DFT results

At the PBE0-D3(BJ) level, gaseous Fe(CO)4(PMe3) shows a distance from the central Fe to the ligand C atom of 1.765 Å, a distance from the central Fe to the ligand P atom of 2.209 Å, an intrinsic atomic orbital charge on the central Fe of 0.45 e and a Bader charge of the central Fe atom of 0.61 e.
According to ωB97X-D3(BJ), gaseous Fe(CO)3(PH3) (name: tricarbonyl(phosphine)iron) (remark: a ground state's spin is unsure) has a distance between the central Fe atom and a coordinating C atom of 1.838 Å, a r(Fe-P) of 2.299 Å, a minimum C-Fe-C angle of 98 °, a largest C–Fe–C bond angle of 99 °, a smallest ∠(C–Fe–P) of 119 ° and a largest ∠C–Fe–P of 120 °.